Formula & Symmetry & System & Theory & Remark & Result \\
\hline
tungsten carbide (WC) & P-6m2, hexagonal & random distribution of carbon vacancies, 2.9 defects per 100 lattice sites, i.e. 6% of the C sublattice, static lattice, directionally averaged & PBEsol + Kubo-Greenwood & not checked against measurements; over 15% unsure, as the sampled cells differ; the extrapolation to zero broadening is over 20% unsure & ρ_res 60.4 micro-ohm cm; residual resistivity per unit defect concentration 21 μΩ cm per % of sites \\
scandium trialuminide (Al₃Sc) & Pm-3m, cubic & randomly distributed H interstitials, 5.8 per 100 host lattice sites, initially placed at the site picked by a machine-learned interatomic potential, static ions, orientationally averaged & r2SCAN + Kubo-Greenwood on PBEsol geometries & not checked against measurements; the interstitials may not be on their most stable site; another site could change it twofold or more & ρ_res 22.4 micro-ohm cm; residual resistivity per unit defect concentration 3.9 μΩ cm per % of sites \\
titanium aluminide (TiAl) & P4/mmm, tetragonal & Al randomly substituted for Ti, 2.9 defects per 100 lattice sites, i.e. 6% of the Ti sublattice, static lattice, directionally averaged & r2SCAN + Kubo-Greenwood on PBEsol geometries & not checked against measurements & ρ_res 39.8 micro-ohm cm; residual resistivity per unit defect concentration 14 μΩ cm per % of sites \\
nickel monosilicide (NiSi) & Pnma, orthorhombic & Pt randomly substituted for Ni, 3.1 defects per 100 lattice sites, i.e. 6% of the Ni sublattice, static lattice, directionally averaged & PBEsol + Kubo-Greenwood & not checked against measurements; the extrapolation to zero broadening is over 20% unsure & ρ_res 6.9 micro-ohm cm; residual resistivity per unit defect concentration 2.2 μΩ cm per % of sites \\
platinum silicide (PtSi) & Pnma, orthorhombic & random distribution of silicon vacancies, 3.0 defects per 100 lattice sites, i.e. 6% of the Si sublattice, static lattice, directionally averaged & PBEsol + Kubo-Greenwood & not checked against measurements; the perfect host distorts too; part may come from the host's own distortion & ρ_res 41.5 micro-ohm cm; residual resistivity per unit defect concentration 14 μΩ cm per % of sites \\
niobium disilicide (NbSi₂) & P6₂22, hexagonal & Si randomly substituted for Nb, 5.8 defects per 100 lattice sites, i.e. 17% of the Nb sublattice, static lattice, directionally averaged & r2SCAN + Kubo-Greenwood on PBEsol geometries & not checked against measurements; many defects may have changed form on relaxing & ρ_res 196 micro-ohm cm; residual resistivity per unit defect concentration 34 μΩ cm per % of sites \\
RhAl & Pm-3m & randomly placed Ru atoms on Rh sites, 2.8 per 100 lattice sites, or 6% of the Rh sites, atoms at rest, averaged over directions & PBEsol + Kubo-Greenwood & not checked against measurements; the extrapolation to zero broadening is over 20% unsure; may be somewhat high, as the method gives the perfect crystal a resistivity too & ρ_res 4.0 micro-ohm cm; residual resistivity per unit defect concentration 1.4 μΩ cm per % of sites \\
AlMo₃ & Pm-3n, cubic & anti-site disordering, degree of long-range order η = 0.50, 1 for perfect order, 0 for a random alloy, no lattice vibrations, isotropic average & r2SCAN + Kubo-Greenwood on PBEsol geometries & not checked against measurements & ρ_res 109 micro-ohm cm \\
a-Ir₆₅Al₃₅ & - & melt-quenched, frozen ions & LDA + Kubo-Greenwood on PBEsol geometries & the same calculation in r2SCAN missed its lab check on glasses; a learned potential made the glass & residual dc resistivity 166 micro-ohm cm \\
tantalum carbide (TaC) & Fm-3m, cubic & Cl randomly substituted for C, 12.0 defects per 100 lattice sites, i.e. 24% of the C sublattice, static lattice, directionally averaged & r2SCAN + Kubo-Greenwood on PBEsol geometries & not checked against measurements; the lattice partly rebuilt itself on relaxing; a cell changed shape, which a film might not allow; not fully relaxed & ρ_res 149 micro-ohm cm; residual resistivity per unit defect concentration 12 μΩ cm per % of sites \\
Al₃Lu & Pm-3m, cubic & random distribution of aluminum vacancies, 5.8 defects per 100 lattice sites, i.e. 8% of the Al sublattice, static lattice, directionally averaged & PBEsol + Kubo-Greenwood & not checked against measurements & ρ_res 66.9 micro-ohm cm; residual resistivity per unit defect concentration 12 μΩ cm per % of sites \\
tantalum (Ta) & Im-3m, cubic & randomly distributed B interstitials, 12.0 defects per 100 lattice sites, static lattice, directionally averaged & PBEsol + Kubo-Greenwood & not checked against measurements & ρ_res 61.0 micro-ohm cm; residual resistivity per unit defect concentration 5.1 μΩ cm per % of sites \\